* CdHgSTe (#24), Al substituting for Hg, substitution level 1/8: r²SCAN a-axis lattice constant 6.235 Å, lattice parameter b 6.261 Å, c-axis lattice parameter 12.36 Å, average distance from the impurity site to the 4 nearest atoms 2.476 Å, atomic volume change ΔΩ/Ω0 -0.450 %
* Ta3Ru2Al (#123), (110) surface, 4.2 Å thick: DFT-LDA (remark: doubtful: it includes the strain energy of another functional's geometry) surface energy 2.5 J m⁻²
* Ru4FeGa5 (#123), (110) surface, 4.2 Å thick: MACE-MPA-0 (machine-learned potential) surface energy 1.4 J m⁻²
* Heusler MgPd2Sb, (110) surface, 9.1 Å thick: GGA-PBEsol (remark: doubtful) density of states within about 0.2 eV of the Fermi energy 0.340 states/eV per atom
* TaNb3Ru12 (#229): PET-MAD-S 1.6 (machine-learned potential) Hill-averaged shear modulus GH 88.49 GPa, VRH-averaged elastic modulus E 236.6 GPa, maximum zone-centre phonon frequency ω_max of the modelled cell 211.6 cm⁻¹, alloy formation enthalpy from the Pm-3m parent compounds NbRu3 and TaRu3 -1.721 meV per atom, Voigt-Reuss-Hill Poisson ratio ν_VRH 0.337, longitudinal wave velocity of the polycrystalline aggregate 5.488 km/s
* CrRu3 (#59), (001) surface, 13.8 Å thick: MACE-MPA-0 (machine-learned potential) surface energy 2.6 J m⁻²
* Zr3S3Se2Te (#156), P substituting for Se (site 2 of 2), 12.5% P doping: rVV10 density of states within about 0.4 eV of the Fermi energy 0.220 states/eV per atom
* V2Pt3Zn (#123), (110) surface, 5.8 Å thick: BEEF-vdW density of states within about 0.2 eV of the Fermi energy 0.904 states/eV per atom
* CaAuAs (P31m), Ge substituting for As (next to 3 Au and 6 Ca), 1 in 9: GGA-PBEsol density of states within about 0.4 eV of the Fermi energy 0.216 states/eV per atom
* L12 Fe3Ge, Cu substituting for Ge, substitution level 1/8: SOGGA density of states within about 0.4 eV of the Fermi energy 0.782 states/eV per atom, spin polarization P close to the Fermi level -46.03 %, highest spin moment of any atom 2.282 μB
* W6Si3CN2 (#3): rev-vdW-DF2 (remark: doubtful: it includes the strain energy of another functional's geometry) formation energy from the elements 0.0 eV/atom
* ZrPtPd2 (#63): PET-MAD-S 1.6 (machine-learned potential) cell volume per atom 16 Å³/atom
* Fe3O4 (ferrosoferric oxide) (#38), Be substituting for Fe (site 1 of 2), substitution level 1/18: vdW-DF2 (remark: doubtful: it includes the strain energy of another functional's geometry) ΔE_sub -2.6 eV
* WSSe (#62), freestanding sheet, 2 layers thick: r²SCAN ionisation energy 5.3 eV
* RbKGa2H2 (Cm): r²SCAN (remark: doubtful) mean NN distance 2.067 Å
* Zr3TiRh4 (#123), (110) surface, 11.0 Å thick: r²SCAN density of states within about 0.2 eV of the Fermi energy 0.816 states/eV per atom
* Ge7S2Se4Te (#160), Cl substituting for Te, substitution level 1/4: r2SCAN+SOC (remark: doubtful: it includes the strain energy of another functional's geometry) ΔE_sub -0.1 eV
* Ti4MoRu3 (#123): r²SCAN density of states within about 0.4 eV of the Fermi energy 0.545 states/eV per atom
* SrNi4SbAs2 (P4/mmm), neutral As-on-Ni antisite, 32-atom cell: SOGGA density of states within about 0.4 eV of the Fermi energy 0.610 states/eV per atom
* YCu2Si2 (#69): HSE12s bulk modulus B0 114 GPa
* Cs2Li2TiO4 (P-1), N substituting for O (site 2 of 4), 1 in 16: GGA-PBEsol theoretical max. energy gap near EF 2.741 eV, theoretical highest occupied to lowest unoccupied eigenvalue gap 0.465 eV
* SrNiCuSi (#187), (11-20) surface, 6.1 Å thick: GAM work function Φ 3.2 eV
* beta-indium monoselenide, Si substituting for In, substitution level 1/16: DFT-LDA theoretical highest occupied to lowest unoccupied eigenvalue gap 0.000 eV
* Ag7Cu3 (#38): PET-OMAD-S (machine-learned potential) cell volume per atom 15 Å³/atom
* Hf3ZrS7Se (#6), neutral S vacancy (site 4 of 7), 24-atom supercell: DD-RSH-CAM (remark: doubtful: a hybrid seldom loses a moment, so this one has probably kept a false state from its start) theoretical max. energy gap near EF 1.155 eV, theoretical highest occupied to lowest unoccupied eigenvalue gap 0.191 eV, total spin magnetic moment of the cell 0.000 μB, highest spin moment of any atom 0.025 μB
* TiNbAu (#129): rMS-RPBEl density of states within about 0.2 eV of the Fermi energy 0.905 states/eV per atom
* Ir2Rh3Ni2 (P-1): r²SCAN density of states within about 0.4 eV of the Fermi energy 1.343 states/eV per atom
* Zr4CS (#10): GGA-PBEsol bulk modulus B0 123 GPa
* Ni3In2 (#194), (10-10) surface, 9.0 Å thick: HSE work function Φ 4.1 eV
* La2Pt4AuSn3 (#115): r²SCAN density of states within about 0.4 eV of the Fermi energy 0.560 states/eV per atom
* HfTiNbSn (P4mm): r²SCAN formation energy from the elements -0.3 eV/atom
* LaZr2CrN4 (P21/m), neutral La-on-Zr antisite, 32-atom cell: r²SCAN average nearest-neighbor outward relaxation at the defect site 0.166 Å, largest host-atom relaxation distance 0.224 Å